First-principles data

| crystal | symmetry | method | bulk modulus [GPa] |
|---|---|---|---|
| tetragonal MoFeGa | No. 107 | PET-OMat-S (machine-learned potential) | 182 |